Sc2VRh5B2 (P4/mbm), neutral Rh vacancy (4-fold site), 40-atom cell by HSE06 → electronic density of states near the Fermi level (within about 0.4 eV) 0.237 states/eV per atom, spin polarization P close to the Fermi level 23.13 %, net spin magnetization integrated over the cell 7.049 Bohr magnetons, largest single-site spin moment (m_max) 1.503 Bohr magnetons
Ir3V (Pm-3m), Ti at the vanadium position, 1 in 8 by OFR2 → electronic density of states near the Fermi level (within about 0.4 eV) 0.592 states/eV per atom